r2SCAN predicts that Zr2MnFe3 (R-3m) has a per-atom electron population of the occupied Zr(4d) states of 3.2, a centre of gravity of the occupied Zr 4d states with respect to the Fermi energy of -2.16 eV, a per-atom electron population of the occupied Mn(3d) states of 5.8, a centre of gravity of the occupied Mn 3d states with respect to the Fermi energy of -2.09 eV, a per-atom electron population of the occupied Fe(3d) states of 6.8 and a centre of gravity of the occupied Fe 3d states with respect to the Fermi energy of -2.33 eV. r2SCAN+rVV10 predicts that CsLi2BaBr5 (P4/mmm) has a per-atom electron population of the occupied Cs(5p) states of 6.0, a normalized first moment of the occupied Cs 5p projected density of states about the VBM of -6.47 eV, a per-atom electron population of the occupied Ba(5p) states of 6.0, a normalized first moment of the occupied Ba 5p projected density of states about the VBM of -11.15 eV, a per-atom electron population of the occupied Br(4p) states of 5.8 and a normalized first moment of the occupied Br 4p projected density of states about the VBM of -1.11 eV. r2SCAN gives Eu3MgTa2O9 (P-3m1) a per-atom electron population of the occupied O(2p) states of 5.0 and a normalized first moment of the occupied O 2p projected density of states about the VBM of -5.63 eV. r2SCAN predicts that Cs2RbRh3F12 (R-3m) has a per-atom electron population of the occupied F(2p) states of 5.6 and a normalized first moment of the occupied F 2p projected density of states about the VBM of -4.31 eV. r2SCAN gives LaNiPtZn (R3m) a per-atom electron population of the occupied La(5d) states of 2.3, a centre of gravity of the occupied La 5d states with respect to the Fermi energy of -2.60 eV, a per-atom electron population of the occupied La(4f) states of 0.2, a centre of gravity of the occupied La 4f states with respect to the Fermi energy of -2.06 eV, a per-atom electron population of the occupied Ni(3d) states of 9.0 and a centre of gravity of the occupied Ni 3d states with respect to the Fermi energy of -1.46 eV. r2SCAN gives YbPuRu2 (R-3m) a per-atom electron population of the occupied Yb(5d) states of 1.7, a centre of gravity of the occupied Yb 5d states with respect to the Fermi energy of -2.35 eV, a per-atom electron population of the occupied Yb(4f) states of 13.5, a centre of gravity of the occupied Yb 4f states with respect to the Fermi energy of -0.82 eV, a per-atom electron population of the occupied Pu(6d) states of 2.6 and a centre of gravity of the occupied Pu 6d states with respect to the Fermi energy of -2.80 eV. r2SCAN predicts that Y6As5F (C2/m) has a per-atom electron population of the occupied F(2p) states of 5.7 and a centre of gravity of the occupied F 2p states with respect to the Fermi energy of -7.08 eV. r2SCAN gives Cu2AgGa (Pmmn) a per-atom electron population of the occupied Cu(3d) states of 9.8, a centre of gravity of the occupied Cu 3d states with respect to the Fermi energy of -3.09 eV, a per-atom electron population of the occupied Ag(4d) states of 9.8, a centre of gravity of the occupied Ag 4d states with respect to the Fermi energy of -5.48 eV, a per-atom electron population of the occupied Ga(4s) states of 1.4 and a centre of gravity of the occupied Ga 4s states with respect to the Fermi energy of -6.96 eV. r2SCAN+U predicts that Cr2SnGeO8 (C2/m) has a per-atom electron population of the occupied Ge(4s) states of 0.6, a normalized first moment of the occupied Ge 4s projected density of states about the VBM of -8.50 eV, a per-atom electron population of the occupied Ge(4p) states of 0.9, a normalized first moment of the occupied Ge 4p projected density of states about the VBM of -5.43 eV, a per-atom electron population of the occupied O(2p) states of 4.9 and a normalized first moment of the occupied O 2p projected density of states about the VBM of -3.43 eV. r2SCAN predicts that Sc3Al3C2O5 (P63/mmc) has a per-atom electron population of the occupied O(2p) states of 5.1 and a normalized first moment of the occupied O 2p projected density of states about the VBM of -6.26 eV. r2SCAN gives ZrTaZn6 (P4/mmm) a per-atom electron population of the occupied Zr(4d) states of 4.0, a centre of gravity of the occupied Zr 4d states with respect to the Fermi energy of -1.56 eV, a per-atom electron population of the occupied Ta(5d) states of 5.1, a centre of gravity of the occupied Ta 5d states with respect to the Fermi energy of -1.70 eV, a per-atom electron population of the occupied Zn(3d) states of 9.9 and a centre of gravity of the occupied Zn 3d states with respect to the Fermi energy of -7.09 eV. r2SCAN+U predicts that Cs4PuCl6 (Cmce) has a per-atom electron population of the occupied Cs(5p) states of 6.0, a normalized first moment of the occupied Cs 5p projected density of states about the VBM of -10.91 eV, a per-atom electron population of the occupied Pu(6d) states of 1.0, a normalized first moment of the occupied Pu 6d projected density of states about the VBM of -5.83 eV, a per-atom electron population of the occupied Pu(5f) states of 6.0 and a normalized first moment of the occupied Pu 5f projected density of states about the VBM of -0.33 eV. r2SCAN gives HfTi2Ni2Pd2As4 (Pm) a per-atom electron population of the occupied Hf(5d) states of 3.2, a centre of gravity of the occupied Hf 5d states with respect to the Fermi energy of -3.34 eV, a per-atom electron population of the occupied Ti(3d) states of 2.9, a centre of gravity of the occupied Ti 3d states with respect to the Fermi energy of -2.28 eV, a per-atom electron population of the occupied Ni(3d) states of 8.9 and a centre of gravity of the occupied Ni 3d states with respect to the Fermi energy of -2.15 eV. r2SCAN predicts that YAu3Ga2 (C2/m) has a per-atom electron population of the occupied Y(4d) states of 2.0, a centre of gravity of the occupied Y 4d states with respect to the Fermi energy of -2.64 eV, a per-atom electron population of the occupied Au(5d) states of 9.6, a centre of gravity of the occupied Au 5d states with respect to the Fermi energy of -5.14 eV, a per-atom electron population of the occupied Ga(4s) states of 1.3 and a centre of gravity of the occupied Ga 4s states with respect to the Fermi energy of -6.96 eV. r2SCAN predicts that ZrRuZn11 (C2/m) has a per-atom electron population of the occupied Zr(4d) states of 3.6, a centre of gravity of the occupied Zr 4d states with respect to the Fermi energy of -1.88 eV, a per-atom electron population of the occupied Ru(4d) states of 8.0, a centre of gravity of the occupied Ru 4d states with respect to the Fermi energy of -2.19 eV, a per-atom electron population of the occupied Zn(3d) states of 10 and a centre of gravity of the occupied Zn 3d states with respect to the Fermi energy of -7.67 eV. r2SCAN+rVV10 predicts that LiHg2I (Cmcm) has a per-atom electron population of the occupied Hg(5d) states of 10, a centre of gravity of the occupied Hg 5d states with respect to the Fermi energy of -7.21 eV, a per-atom electron population of the occupied I(5p) states of 5.7 and a centre of gravity of the occupied I 5p states with respect to the Fermi energy of -3.94 eV.